{"compound": "SiO₂/Si(111):N_Si, interface site, abrupt model", "system": "impurity sheet density 1.95×10¹⁴ cm⁻²", "method": "HSE", "remark": "another sort of site lies lower; energies inside the oxide are probably several eV too high; an idealized interface; this method failed its lab check", "energy of the dopant on an interfacial O site with respect to the main interface site [eV]": -0.36}